stannite Cu2ZnSiS4 (I-42m)
functional: r2SCAN
density: 4.05 g/cm³
energy above competing phases: -12 meV/atom
cohesive energy: 3.89 eV/atom
experiment: Cu2ZnSiS4 (orthorhombic, Pmn21): density 3.94 g/cm³